MS2 predicts that Al1 Li2 Pd1 (F4̄3m) (remark: doubtful) has a D(E) averaged from about 0.4 eV below to about 0.4 eV above E_F of 0.376 states/eV per atom.